Computed values

dielectric-dependent r²SCAN hybrid on r²SCAN geometries gives Au on Si's site at the 30° Shockley partial in Si (Fd-3m) (Burgers vector 1/6⟨112⟩, line along ⟨110⟩, glide plane (111), core structure: glide set, with its core atoms paired along the line, one defect per 15.4 Å of line) (remark: the same calculation in r2SCAN missed its lab check; may be wrong, to judge by measurements) a binding energy to the dislocation (positive = attractive) for a mid-gap Fermi level, charge state -1 at the core and 0 in the bulk of 1.44 eV.
DFT-r2SCAN predicts that substitutional Ga on the Al site at a pure-edge threading dislocation (b = a) in AlN (P63mc, #186) (Burgers vector 1/3⟨11-20⟩, line along [0001], glide plane (1-100), core structure: 4 ring, one defect per 10.0 Å of line) (remark: this method missed its lab check in Si; the clean core has a lower form, which was corrected for; the core shifts or is rebuilt, so it depends on the defects' spacing) has an Eb to the dislocation (Eb > 0 attractive), EF − E_VBM = 0.56 eV of 0.41 eV and an Eb to the dislocation (Eb > 0 attractive), EF − E_VBM = 3.09 eV of 0.65 eV.
r²SCAN on PBEsol geometries predicts that substitutional Zr (Rh site) at the 1/2⟨110⟩ dislocation of 60° character in Rh (Fm-3m, #225) (Burgers vector 1/2⟨110⟩, line along ⟨110⟩, glide plane (111), one defect per 8.0 Å of line) (remark: this method missed its lab check in other metals) has a defect–dislocation interaction energy, with attraction counted as positive of 0.76 eV.
DFT-r2SCAN predicts that carbon replacing germanium at the Shockley partial of 90° character in Ge (Fd-3m, #227) (Burgers vector 1/6⟨112⟩, line along ⟨110⟩, glide plane (111), core structure: glide set, with the double-period reconstruction, one defect per 16.1 Å of line) (remark: this method missed its lab check in Si) has a defect–dislocation interaction energy at defect charge q = 0, with attraction counted as positive of 0.78 eV.
DFT-r2SCAN predicts that substitutional In on the Ga site at a pure-edge threading dislocation (b = a) in GaN (P63mc, #186) (Burgers vector 1/3⟨11-20⟩, line along [0001], glide plane (1-100), core structure: 5/7 ring, one defect per 10.4 Å of line) (remark: this method missed its lab check in Si) has a defect–dislocation interaction energy at defect charge q = 0, with attraction counted as positive of 0.97 eV.
DFT-PBEsol predicts that Mg solute substituting for Al at the edge dislocation with Burgers vector 1/2⟨110⟩ in Al (Fm-3m, #225) (Burgers vector 1/2⟨110⟩, line along ⟨112⟩, glide plane (111), one defect per 9.8 Å of line) (remark: the same calculation in r2SCAN missed its lab check) has a defect–dislocation interaction energy, with attraction counted as positive of 0.17 eV.
DFT-r2SCAN predicts that S on As's site at the Ga core of the 90° Shockley partial in GaAs (F-43m) (Burgers vector 1/6⟨112⟩, line along ⟨110⟩, glide plane (111), core structure: glide set, with the double-period reconstruction, one defect per 16.0 Å of line) (remark: this method missed its lab check in Si; includes the potential of a charged line, which depends on the cell) has an Eb to the dislocation (Eb > 0 attractive), EF − E_VBM = 0.21 eV of 0.60 eV and an Eb to the dislocation (Eb > 0 attractive), EF − E_VBM = 0.82 eV of 0.60 eV.
RPBE on PBEsol geometries gives mixed 1/2⟨111⟩ dislocation (character angle 71°) with an F interstitial in Mo (Im-3m, #229) (Burgers vector 1/2⟨111⟩, line along ⟨111⟩, glide plane (110), one defect per 8.1 Å of line) (remark: the same calculation in r2SCAN missed its lab check in other metals) a defect–dislocation interaction energy, with attraction counted as positive of 2.89 eV.
HSE06 on r²SCAN geometries gives interstitial H at the C core of the basal 30° Shockley partial in SiC (P63mc) (4H polytype, Burgers vector 1/3⟨1-100⟩, line along ⟨11-20⟩, glide plane (0001), core structure: glide set, with its core atoms paired along the line, one defect per 12.3 Å of line) (remark: the same calculation in r2SCAN missed its lab check in Si; the core shifts or is rebuilt, so it depends on the defects' spacing) a binding energy to the dislocation (positive = attractive) for a mid-gap Fermi level, charge state 0 at the core and +1 in the bulk of 2.51 eV and a defect–dislocation interaction energy at defect charge q = -1, with attraction counted as positive of 2.80 eV.
HSE06 on r²SCAN geometries gives In-site Si at the 90° P-core Shockley partial in InP (F-43m, #216) (Burgers vector 1/6⟨112⟩, line along ⟨110⟩, glide plane (111), core structure: glide set, with the double-period reconstruction, one defect per 16.7 Å of line) (remark: the same calculation in r2SCAN missed its lab check in Si; includes the potential of a charged line, which depends on the cell) an Eb to the dislocation (Eb > 0 attractive), EF − E_VBM = 0.55 eV of 0.27 eV and an Eb to the dislocation (Eb > 0 attractive), EF − E_VBM = 1.35 eV of 0.96 eV.
DFT-PBEsol predicts that interstitial F at the 1/2⟨111⟩ 71° mixed dislocation in W (Im-3m) (Burgers vector 1/2⟨111⟩, line along ⟨111⟩, glide plane (110), one defect per 8.2 Å of line) (remark: the same calculation in r2SCAN missed its lab check) has a defect–dislocation interaction energy, with attraction counted as positive of 3.72 eV.
r²SCAN on PBEsol geometries gives Mn solute substituting for Ir at the edge dislocation with Burgers vector 1/2⟨110⟩ in Ir (Fm-3m, #225) (Burgers vector 1/2⟨110⟩, line along ⟨112⟩, glide plane (111), one defect per 9.4 Å of line) (remark: this method missed its lab check in other metals) a defect–dislocation interaction energy, with attraction counted as positive of 0.35 eV.
DFT-PBEsol predicts that P solute substituting for Cu at the edge dislocation with Burgers vector 1/2⟨110⟩ in Cu (Fm-3m, #225) (Burgers vector 1/2⟨110⟩, line along ⟨112⟩, glide plane (111), one defect per 8.7 Å of line) (remark: the same calculation in r2SCAN missed its lab check) has a defect–dislocation interaction energy, with attraction counted as positive of 0.28 eV.
DFT-PBEsol predicts that Zr replacing Ru at the 1/3⟨11-20⟩(0001) edge dislocation in Ru (P63/mmc, #194) (Burgers vector 1/3⟨11-20⟩, line along ⟨1-100⟩, glide plane (0001), one defect per 9.3 Å of line) (remark: the same calculation in r2SCAN missed its lab check in other metals) has a defect–dislocation interaction energy, with attraction counted as positive of 2.12 eV.
RPBE on PBEsol geometries gives Hf solute substituting for Ta at the edge dislocation with Burgers vector 1/2⟨111⟩ in Ta (Im-3m, #229) (Burgers vector 1/2⟨111⟩, line along ⟨112⟩, glide plane (110), one defect per 8.0 Å of line) (remark: the same calculation in r2SCAN missed its lab check) a defect–dislocation interaction energy, with attraction counted as positive of 0.50 eV.
RPBE gives interstitial N at the basal ⟨a⟩ edge dislocation in Co (P63/mmc) (Burgers vector 1/3⟨11-20⟩, line along ⟨1-100⟩, glide plane (0001), one defect per 8.7 Å of line) (remark: the same calculation in r2SCAN missed its lab check in other metals) a defect–dislocation interaction energy, with attraction counted as positive of 0.37 eV.